According to r²SCAN, HfZn2Al5 in C2/m has a width of hyperbolic range of 0.00 eV and a mean interband ε2 from 800 to 2500 nm of 50.